First-principles data

We ran r2SCAN on Sr on Hf's site next to interstitial H in monoclinic HfO2 (P21/c) (net spin 0 μB at charge +1 and 1 μB at charge 0) (remark: one charge is never the lowest (negative U)) and found that its ΔQ (+1/0) is 5.43 amu^½ Å and its maximum atomic displacement between charge states +1 and 0 is 0.54 Å.
We ran PBEsol + Kubo-Greenwood on randomly placed Ti atoms on Ta sites in TaC (Fm-3m) (12.0 per 100 lattice sites, or 24% of the Ta sites, atoms at rest, averaged over directions) (remark: not checked against measurements) and found that its electrical resistivity in the T → 0 limit is 3.8 uOhm cm and its residual resistivity per unit defect concentration is 0.32 μΩ cm per % of sites.
We ran r²SCAN+rVV10 on the ligand transfer F* + TiCl4 → Cl* + TiFCl3, which hands Cl to a top Zr atom (originally bonded to 5 F and 3 O) on F-covered monoclinic ZrO2(-111), 18.0 F atoms/nm² (1.33 nm² supercell) (remark: not checked against measurements; other bonds change too; the product has a lower form; the starting site has a lower form; the surface is metastable, as it has a lower form) and found that its reaction energy at infinite separation of both reactants and products is 0.99 eV and its product desorption energy is 1.48 eV.
We ran r²SCAN+rVV10 on tBuNH2 adsorbed on bare CoSi2(111), ending in a Si-Co-Si trilayer (adsorbed without dissociation, 0.91/nm²) (remark: not checked against measurements) and found that its energy of adsorption, negative when adsorption is favorable is -1.48 eV.
We ran rev-vdW-DF2 with HSE06 band edges on aluminum-site cobalt in CuAu-ordered Ga0.5Al0.5As (P-4m2, no. 115) (ordered alloy, chemical potentials referenced to the elemental phases) (remark: not checked against measurements) and found that its ΔH_f (E_F = E_VBM + E_g/2) is 2.00 eV and its favoured charge state with the Fermi energy at the middle of the band gap is -1 e.
When a surface Cu atom (bonded to 9 Cu, and to Al of the adsorbate; level with the adsorbate-free surface's top heavy atom; one of 2 alike) beside intact adsorbed AlEt3 on uncovered (111) face of copper (1.14 nm⁻² coverage) is calculated with r²SCAN on r²SCAN+rVV10 geometries, the initial-state Bader charge of Cu (no core hole) is -0.14 e and the Bader charge of Cu with the core hole (hole charge included) is 0.37 e.
We ran r²SCAN+rVV10 on an inhibitor layer of ethanethiol (bound by EtSH → C2H5S* + ½ H2) on clean (0001) facet of Ru (grafting density 0.6 molecules/nm², 1.57 nm² simulation cell) and found that its mean interatomic distance of the S-Ru bonds to the surface is 2.29 Å, its mean q_B of the largest adsorbed fragment of each molecule is -0.24 e and its dipole moment change per cell with respect to the uninhibited surface (positive end outward = positive) is 0.53 e Å.
When substitutional N on the O site in amorphous In-Ga-O (In:Ga = 2:1) (first shell of the O site before the defect is introduced: Ga at 1.85 Å, In at 2.07 and 2.11 Å) is calculated with DD-PBE0 (remark: a learned potential made the glass; not checked against measurements, and a related check on crystals missed; a single hole may be bound too weakly; one site in one model; may include the glass's own relaxation), the charge-state transition level (1+/0) under the CBM is 1.53 eV, the charge-state transition level (0/1-) under the CBM is 0.85 eV, the charge-state transition level (1+/0) referenced to the VBM is 1.76 eV and the charge-state transition level (0/1-) referenced to the VBM is 2.44 eV.
When gaseous NbO(OMe)2⁻ (anion of: dimethoxooxoniobium) is calculated with ωB97M-V//ωB97X-D3(BJ), the spin multiplicity of the lowest electronic state is 1.
When an In atom (bonded to 6 O; 3.26 Å from the defect) at interstitial H (charge +1; as a hydroxyl; nearest metals Ga at 2.3 Å, Ga at 2.4 Å, Ga at 2.5 Å, In at 3.1 Å and In at 3.2 Å) in amorphous In-Ga oxide (In:Ga = 1:5) is calculated with LAK on r²SCAN geometries (remark: such values missed their lab check, which had only other elements; a learned potential made the glass), the quadrupole coupling constant C_Q of ¹¹⁵In is 75 MHz.
When an extra Ru atom in borosilicate glass with four B to 15 Si (charge +1, mean over cells) is calculated with PBEsol on r²SCAN geometries (remark: not checked against measurements; the glass is a bond-switching model), the activation barrier for moving 10 Å from the ground-state site is 0.44 eV.
When an In atom (bonded to 5 O and 1 H; to 5 O without the defect; 2.03 Å from the defect) at interstitial H (charge -1; as H on metal; nearest metals In at 1.9 Å, In at 2.0 Å, In at 2.8 Å, In at 3.1 Å and In at 3.4 Å) in amorphous indium gallium zinc oxide with an atomic ratio of In:Ga:Zn = 2:2:1 is calculated with LAK on r²SCAN geometries (remark: such values missed their lab check, which had only other elements; a learned potential made the glass; usually not the lowest form at this charge), the quadrupole coupling constant C_Q of ¹¹⁵In is -159 MHz.
We ran HSE06 ΔSCF on r²SCAN+rVV10 geometries on a C atom (bonded to 3 H and C; C-C 1.48 Å) of intact adsorbed acetone on dried amorphous SiO2 substrate with exposed, strained silicon sites and 1.4 × 10¹⁴ free OH groups per cm² (0.69 nm⁻² coverage) (remark: its lab check passed, but had no case like this; one small patch, and a learned potential made the glass; the surface is metastable, as it has a lower form; at best metastable, as a reacted form is lower; less sure, as electrons probably drifted into a level that the hole pulls down) and found that its C 1s BE (vs. E_vac of the adsorbate-free surface, one-point calibration to experiment) is 292.66 eV.
We ran ωB97M-V//ωB97X-D3(BJ) on the product complex of the gas-phase reaction Al(CH3CH(CH3)O)(CH3)2 + Si(OCH3)(OSiH3)3 → Al(OSi(OSiH3)3)(CH3)2 + CH3CH(CH3)OCH3 (singlet; second reactant: a molecular model of a methoxy group; surface modeled: silica) (remark: not checked against measurements) and found that its ΔH(298 K) relative to separated reactants is -148.6 kJ mol⁻¹.
When the reaction Zn(N(CH3)2)(C2H5)* → Zn(N(CH3)2)* + C2H5* on W(110) is calculated with r²SCAN+rVV10//rev-vdW-DF2 (remark: the same calculation in rev-vdW-DF2 missed its lab check), the energy barrier for the surface reaction from the adsorbed initial state is 0.34 eV and the E_TS relative to the gas-phase reactant is -2.87 eV.
When monoclinic (P21/c) ZrO2 with La on 6.25% of the cation sites, Al on 6.25% of the cation sites and compensating vacancies on 3.12% of the O sites (stress-free, one quasi-random Zr28La2Al2O62 cell) is calculated with r2SCAN (remark: not checked against measurements), the shortest cell edge in the pseudocubic setting is 5.178 Å, the intermediate-length cell edge in the pseudocubic setting is 5.231 Å and the max(a_pc, b_pc, c_pc) is 5.301 Å.